Calculated properties

DFT (LDA) run on tetragonal (P42/nmc) ZrO2 with Ba on 6.25% of the cation sites and compensating vacancies on 3.12% of the O sites, stress-free, one quasi-random Zr30Ba2O62 cell (remark: the same calculation in r2SCAN+rVV10 missed its lab check; the tetragonal cell is distorted, and is tetragonal only on average) finished: energy relative to the polar Pca21 phase = -23.6 meV per formula unit
scalar-relativistic r²SCAN run on an isolated pair of neutral K atoms, lowest electronic state found, relative to the separate atoms (remark: not checked against measurements) finished: interaction energy (1.8 Å apart) = 7.467 eV, interaction energy (2 Å apart) = 3.966 eV, interaction energy (2.2 Å apart) = 2.175 eV, interaction energy (2.4 Å apart) = 1.226 eV, interaction energy (2.6 Å apart) = 0.679 eV, interaction energy (2.8 Å apart) = 0.325 eV
LAK on r²SCAN geometries run on amorphous In-Ga-Zn oxide (In:Ga:Zn = 1:3:2), Ga atom (bonded to 4 O; 3.74 Å from the defect) (the lower in coupling of 2 such) at an O vacancy (charge 0; the missing O was bonded to 3 Ga; nearest metals Ga at 1.4 Å, Ga at 1.7 Å, Ga at 2.1 Å, Ga at 3.5 Å and Ga at 3.5 Å) (remark: such values missed their lab check; a learned potential made the glass; the sign means little, as η is near 1) finished: quadrupole coupling C_Q of ⁷¹Ga = -21.4 MHz
r²SCAN on HSE06 geometries run on diamond cubic Si (space group Fd-3m), interstitial Sc, charge +1, spin 1, about C3v symmetry, nucleus: Si with 4 Si at 2.31 to 2.44 Å and 1 Sc at 2.55 Å, 2.55 Å from the atom with the most spin (remark: the ground state is unsure; the isotropic part lacks core polarization) finished: isotropic ²⁹Si hyperfine coupling a = 9.16 MHz, axial ²⁹Si hyperfine coupling b (A∥ = a + 2b) = 0.14 MHz
r²SCAN+rVV10 run on Ta(NtBu)(NEt2)3 adsorbed on amorphous Si3N4 with 4.3 NH2 and 4.3 NH per nm², coverage 0.43 per nm², intact (remark: one small patch, and a learned potential made the glass; the surface is metastable, as it has a lower form) finished: shortest nonbonded distance from adsorbate Ta to surface H = 3.12 Å, largest change in Ta-N bond length on adsorption = 0.015 Å
DFT-PBEsol run on polar orthorhombic (Pca21) ZrO₂ with Sc on 6.25% of the cation sites and F on 3.12% of the anion sites, stress-free, one quasi-random Zr30Sc2O62F2 cell, uniform polarization reversal through the tetragonal structure (remark: the same calculation in r2SCAN+rVV10 missed its lab check; real films switch at far lower fields) finished: intrinsic coercive field from the path's steepest slope (forward) = 11.4 MV/cm, intrinsic coercive field from the path's steepest slope (backward) = 10.0 MV/cm
rev-vdW-DF2//r²SCAN+rVV10 run on NiAl(110) slab, initially bare, with F surface coverage of 26.0 atoms per square nanometre, removal of one surface atom as AlF3(g), 0.92 nm² cell (remark: not checked against measurements; a rebuilt layer, which a real surface needn't reach; an upper bound) finished: removal energy (at the easiest site found, with any ligands taken from the surface) = 2.43 eV
transition-state theory on HSE06-D3(BJ)//r²SCAN+rVV10 run on amorphous SiO2 with 4.1 OH per nm², reaction O-H* + RuO4 → O-RuO3(OH)* at a full inhibitor layer of 1,3-dimethylimidazol-2-ylidene (bound by IMe + H* → C5H9N2*; 0.7 per nm²), 1.45 nm² cell, gas at 10 Pa (remark: not checked against measurements; its electronic state is in doubt; one patch of a glass that a learned potential made; the product can fall back, so it assumes a further step that takes 1 s; the slab has a lower form; with estimated vibrations) finished: log10 of the net rate per site in s⁻¹, ignoring competing reactions (150 °C) = -19.4, log10 of the net rate per site in s⁻¹, ignoring competing reactions (250 °C) = -18.1, log10 of the net rate per site in s⁻¹, ignoring competing reactions (350 °C) = -17.1
RPBE//rev-vdW-DF2 run on loss of one Br atom from adsorbed SiBr₂I to the surface, forming SiBrI* and Br*, on Si-terminated Mo₅Si₃(110) (remark: not checked against measurements) finished: reaction energy (each species adsorbed separately) = -1.28 eV
harmonic transition-state theory on rev-vdW-DF2 run on MoO₂Br₂* dissociation to MoOBr₂* and O* on the Mo/N termination of β-Mo₂N(001) (remark: this method missed its lab check on barriers; it probably has a faster way to split; further bonds break past the saddle) finished: log10 of the forward rate constant in s⁻¹ (200 °C) = -3.5, log10 of the forward rate constant in s⁻¹ (300 °C) = -0.5, log10 of the forward rate constant in s⁻¹ (400 °C) = 1.6, log10 of the backward rate constant in s⁻¹ (300 °C, per site at unit coverages) = 9.9, log10 of the reaction probability per collision from the gas (300 °C) = 0.0
ωB97X-D3(BJ) run on gaseous MoO2Cl(NH2), name: amidochlorodioxomolybdenum finished: largest N-Mo-O angle = 109 degrees, O-Mo-O angle = 110 degrees
harmonic transition-state theory on optB88-vdW//rev-vdW-DF2 run on formation of Rh(CO)₂* and SiCl₄* from RhCl(CO)₂* and SiCl₃* on the Si-terminated (011) facet of MnP-type RhSi (b < a < c setting) (remark: the same calculation in rev-vdW-DF2 missed its lab check on barriers; the path may rise further; only an estimate, as no saddle converged) finished: log10 of the forward rate constant in s⁻¹ (200 °C, per site at unit coverages) = 7.4, log10 of the forward rate constant in s⁻¹ (300 °C, per site at unit coverages) = 8.7, log10 of the forward rate constant in s⁻¹ (400 °C, per site at unit coverages) = 9.6, log10 of the backward rate constant in s⁻¹ (300 °C, per site at unit coverages) = 13.1